DFT results

We ran r²SCAN on r²SCAN+rVV10 geometries on the reaction Si-Si + HBr → Si-Br + H-Si of one molecule with one Si-Si bond in amorphous Si40C44H60 (SiC:H, [H] = 42 at.%) (lowest found in a search over such bonds) (remark: the same calculation in r2SCAN+rVV10 missed its lab check on reaction energies; the glass is a bond-switching model) and found that its reaction energy relative to the gas-phase molecule and the pristine glass (negative = exothermic) is -0.08 eV.

When the reaction Al(CH3CH(CH2)CH3)2(dmap)* → Al(CH3CH(CH2)CH3)2* + dmap* on Al/Cu-terminated η2-CuAl(001) (axes b < c < a) (dmap: 1-dimethylamino-2-propoxide) is calculated with r²SCAN+rVV10//rev-vdW-DF2 (remark: this method puts whole depositions too far uphill), the ΔE_r (each adsorbed species calculated separately) is 0.57 eV.